Calculated properties

amorphous SiO2 surface bearing 4.1 OH groups per nm², reaction O-H* + Ru(tmm)(CO)3 → O-Ru(CO)3(tmm·H)* (Ru(tmm)(CO)3 = tricarbonyl(trimethylenemethane)ruthenium) at a full inhibitor layer of (dimethylamino)dimethyl(3,3,3-trifluoropropyl)silane (bound by SiMe2(C2H4CF3)(NMe2) + H* → SiC5H10F3* + C2H7N; 2.1 per nm²), at a gas pressure of 10 Pa, in a 1.45 nm² simulation cell; transition-state theory on r²SCAN+rVV10 (remark: not checked against measurements; from a constrained structure, not a true saddle; one patch of a glass that a learned potential made; the slab has a lower form; with estimated vibrations); Arrhenius activation energy of the reaction from the adsorbed state (250 °C) 1.48 eV; log10 of the prefactor of the reaction from the adsorbed state in s⁻¹ (250 °C) 11.9; log10 of the rate constant of the reaction from the adsorbed state in s⁻¹ (250 °C) -2.3; log10 of the reverse rate constant in s⁻¹ (250 °C) 5.1; log10 of the forward rate per site in s⁻¹, ignoring the reverse reaction (250 °C) -10.6
chlorinated monoclinic HfO2(-111), with 2.3 terminal Cl and 6.9 bridging Cl per nm², reaction Cl* + HfCp(NMe2)3 → NMe2* + Hf(C5H5)Cl(NMe2)2 (HfCp(NMe2)3 = (cyclopentadienyl)tris(dimethylamido)hafnium), 1.31 nm² cell, gas at 10 Pa; transition-state theory on optB88-vdW//r²SCAN+rVV10 (remark: r2SCAN+rVV10 missed its lab check on sticking probabilities; includes the strain of a crowded layer); Arrhenius activation energy of the reaction from the adsorbed state (250 °C) 1.87 eV; log10 of the rate constant of the reaction from the adsorbed state in s⁻¹ (250 °C) -7.1; log10 of the reverse rate constant in s⁻¹ (250 °C) -5.9; log10 of the reaction probability per collision (250 °C) -18.0
bare (0001) face of ruthenium, reaction HfCp(NMe2)3 → C11H22HfN3* + H* (by C-H scission; HfCp(NMe2)3 = (cyclopentadienyl)tris(dimethylamido)hafnium) at a full inhibitor layer of benzenethiol (bound by PhSH → C6H5S* + ½ H2; 1.9 per nm²), at a gas pressure of 10 Pa, in a 1.57 nm² simulation cell; transition-state theory on rev-vdW-DF2//r²SCAN+rVV10 (remark: not checked against measurements; the inhibitors move aside, over an unknown barrier; with estimated vibrations); Arrhenius activation energy of the reaction from the adsorbed state (250 °C) 1.06 eV; log10 of the rate constant of the reaction from the adsorbed state in s⁻¹ (250 °C) -1.9; log10 of the reverse rate constant in s⁻¹ (250 °C) 7.2; log10 of the reaction probability per collision (250 °C) -14.7
amorphous Si3N4 with surface densities of 4.3 NH2 and 4.3 NH per nm², reaction N-H* + Hf(NMe2)4 → N-Hf(NMe2)3* + HNMe2 (Hf(NMe2)4 = tetrakis(dimethylamido)hafnium) at a full inhibitor layer of (3-aminopropyl)triethoxysilane (bound by APTES → SiC9H22NO3* + H*; 1.7 per nm²), less one molecule per cell,, at a gas pressure of 10 Pa, in a 1.16 nm² simulation cell; transition-state theory on optB88-vdW//r²SCAN+rVV10 (remark: not checked against measurements; its edge-sharing tetrahedra may be unusually reactive; one patch of a glass that a learned potential made; the slab has a lower form; with estimated vibrations); Arrhenius activation energy of the reaction from the adsorbed state (250 °C) 0.32 eV; log10 of the rate constant of the reaction from the adsorbed state in s⁻¹ (250 °C) 10.0; log10 of the reverse rate constant in s⁻¹ (250 °C) 10.6; log10 of the reaction probability per collision (250 °C) -4.0
bare (100) face of TiN, reaction [C6H6N]* + GaMe3 → Me* + [C6H6N]GaMe2 (GaMe3 = trimethylgallium) at a full inhibitor layer of aniline (bound by aniline → C6H6N* + ½ H2; 4.5 per nm²), less one molecule per cell,, at a gas pressure of 10 Pa, in a 1.78 nm² simulation cell; transition-state theory on r²SCAN+rVV10 (remark: not checked against measurements; with estimated vibrations); Arrhenius activation energy of the reaction from the adsorbed state (250 °C) 0.89 eV; log10 of the prefactor of the reaction from the adsorbed state in s⁻¹ (250 °C) 10.6; log10 of the rate constant of the reaction from the adsorbed state in s⁻¹ (250 °C) 2.0; log10 of the reverse rate constant in s⁻¹ (250 °C) 12.4; Arrhenius activation energy of desorption of the gaseous product (250 °C) 1.31 eV; log10 of the prefactor of desorption of the gaseous product in s⁻¹ (250 °C) 19.8
bare Cu(111), reaction Ru(chd)(CO)3 → Ru(chd)(CO)2* + CO* (Ru(chd)(CO)3 = tricarbonyl(1,3-cyclohexadiene)ruthenium) at a full inhibitor layer of 3-hexyne (bound by hexyne → C6H9* + ½ H2; 2.7 per nm²), less one molecule per cell,, 1.48 nm² cell, gas at 10 Pa; transition-state theory on rev-vdW-DF2//r²SCAN+rVV10 (remark: not checked against measurements; the inhibitors move aside, over an unknown barrier; with estimated vibrations); Arrhenius activation energy of the reaction from the adsorbed state (250 °C) 0.56 eV; log10 of the rate constant of the reaction from the adsorbed state in s⁻¹ (250 °C) 7.1; log10 of the reverse rate constant in s⁻¹ (250 °C) 6.2; log10 of the forward rate per site in s⁻¹, ignoring the reverse reaction (250 °C) -1.1
bare (110) face of tungsten, reaction MoCp2H2 → MoH(C5H5)2* + H* (MoCp2H2 = bis(cyclopentadienyl)dihydridomolybdenum) at a full inhibitor layer of aniline (bound by aniline → C6H6N* + ½ H2; 2.7 per nm²), less one molecule per cell,, at a gas pressure of 10 Pa, in a 1.48 nm² simulation cell; transition-state theory on r²SCAN+rVV10 (remark: not checked against measurements; from a constrained structure, not a true saddle; with estimated vibrations); Arrhenius activation energy of the reaction from the adsorbed state (250 °C) 0.21 eV; log10 of the prefactor of the reaction from the adsorbed state in s⁻¹ (250 °C) 13.1; log10 of the rate constant of the reaction from the adsorbed state in s⁻¹ (250 °C) 11.1; log10 of the reaction probability per collision (250 °C) 0.0
amorphous MoO3 surface bearing 4.1 OH groups per square nanometer, a model of the native oxide on Mo metal, reaction Ru(tmm)(CO)3 → Ru(tmm)(CO)2* + CO (Ru(tmm)(CO)3 = tricarbonyl(trimethylenemethane)ruthenium) at a full inhibitor layer of pyridine (bound by pyridine → C5H4N* + H*; 2.0 per nm²), at a gas pressure of 10 Pa, in a 1.46 nm² simulation cell; transition-state theory on rev-vdW-DF2//r²SCAN+rVV10 (remark: not checked against measurements; a structure isn't fully relaxed; its electronic state is in doubt; one patch of a glass that a learned potential made; with estimated vibrations); Arrhenius activation energy of the reaction from the adsorbed state (250 °C) 1.66 eV; log10 of the rate constant of the reaction from the adsorbed state in s⁻¹ (250 °C) -1.9